Simulation summary

Calculations on the reaction RuCp(CO)2* → RuCp(CO)* + CO* on Ru(10-15) with RPBE//rev-vdW-DF2 (remark: this method puts whole depositions too far uphill) yield a surface reaction energy ΔE, each adsorbate in its own cell of -0.48 eV.